Compound	Space group	Method	Remark	Result
monoclinic Gd3Y13O24	No. 5	r2SCAN and HSE06	signs depend on the cell's orientation	piezoelectric coefficient d14 0.0 pC/N; piezoelectric coefficient d16 -0.1 pC/N; piezoelectric coefficient d21 -0.1 pC/N; piezoelectric coefficient d22 -0.1 pC/N; piezoelectric coefficient d23 0.0 pC/N; piezoelectric coefficient d25 0.0 pC/N
monoclinic ordered ZnTe0.5S0.5	No. 8	r2SCAN meta-GGA	signs depend on the cell's orientation	piezoelectric coefficient d31 0.0 pC/N; piezoelectric coefficient d32 0.6 pC/N; piezoelectric coefficient d33 0.0 pC/N; piezoelectric coefficient d35 0.6 pC/N